crystal & symmetry & theory & result \\
\hline
Ge1 Pt2 Sc1 & Cmcm & r2SCAN & average Bader charge of Sc 1.71 e; average Bader charge of Pt -1.01 e; average Bader charge of Ge 0.31 e \\
Au1 Mg6 Pt2 & P-3m1 & r2SCAN & average Bader charge of Mg 1.53 e; average Bader charge of Pt -3.47 e; average Bader charge of Au -2.27 e \\
Au3 Ca1 In2 & P6/mmm & r2SCAN & average Bader charge of Ca 1.46 e; average Bader charge of Au -0.76 e; average Bader charge of In 0.41 e \\
RbK4Br5 & I4/mmm & r2SCAN+rVV10 & average Bader charge of Rb 0.82 e; average Bader charge of K 0.84 e; average Bader charge of Br -0.84 e \\
Ga3 La2 Pd1 Pt4 & P-4m2 & r2SCAN & average Bader charge of La 1.67 e; average Bader charge of Pd -0.36 e; average Bader charge of Pt -1.08 e; average Bader charge of Ga 0.45 e \\
Cl4 F1 Ta1 & I-4 & r2SCAN+rVV10 & average Bader charge of Ta 2.74 e; average Bader charge of Cl -0.50 e; average Bader charge of F -0.75 e \\
As4 Ba3 Cd2 Li2 & P-3m1 & r2SCAN+rVV10 & average Bader charge of Li 0.85 e; average Bader charge of Ba 1.29 e; average Bader charge of Cd 0.48 e; average Bader charge of As -1.64 e \\
I3 Rb1 Zn1 & Cmc2_1 & r2SCAN+rVV10 & average Bader charge of Rb 0.87 e; average Bader charge of Zn 0.80 e; average Bader charge of I -0.55 e \\
Al1 Ge1 Li1 S4 & I-4 & r2SCAN & average Bader charge of Li 0.89 e; average Bader charge of Al 2.34 e; average Bader charge of Ge 1.45 e; average Bader charge of S -1.17 e \\
Mg2Ag7ZnSb2 & Cmmm & r2SCAN & average Bader charge of Mg 1.59 e; average Bader charge of Ag -0.24 e; average Bader charge of Zn 0.36 e; average Bader charge of Sb -0.92 e \\
Cs2 S6 Sb2 Sn1 & P-3 & r2SCAN+rVV10 & average Bader charge of Cs 0.82 e; average Bader charge of Sn 1.70 e; average Bader charge of Sb 1.16 e; average Bader charge of S -0.94 e \\
Ga1 Sn6 Sr2 & Amm2 & r2SCAN & average Bader charge of Sr 1.35 e; average Bader charge of Ga -0.25 e; average Bader charge of Sn -0.41 e \\